Formula; Space group; Case; Method; Remark; Classical barrier to hole trapping by the defect in charge state 0, from configuration-coordinate curves [eV]; Nonradiative hole capture barrier in the Marcus approximation, charge state 0 before capture [eV]
beta-Ga₂O₃; C2/m; nearest-neighbor Vac_Ga–F_O pair, with the Ga site 4-coordinated by O (⟨d⟩ = 1.84 Å) and the O site 3-coordinated by Ga (⟨d⟩ = 1.91 Å), net spin moment 3 μ_B at q = +1, 2 μ_B at q = 0, q = 0 metastable; r²SCAN; "the spin is unsure; the host also self-traps holes; from an extrapolated curve; such barriers missed their lab check, and real ones can be far lower"; 0.10; 0.10